{"compound": "gaseous pyridine", "system": "N atom (bonded to 2 C), free gas-phase molecule", "method": "CCSD(T) with a fixed core hole on r2SCAN+rVV10 geometries", "N 1s XPS peak shift in binding energy, referenced to N with 3 bonded H neighbours in NH3 vapour [eV]": -0.78}
{"compound": "diamond (C)", "system": "C–S complex (C_i–S_C), global-minimum configuration found for each charge state", "method": "DD-r2SCAN", "(+/2+) double donor level above the valence band [eV]": 0.49, "pressure coefficient of the (+2/+1) charge transition level with respect to the valence band edge [meV/GPa]": 0, "rate of change with pressure of EC − ET for the (+2/+1) level [meV/GPa]": 5}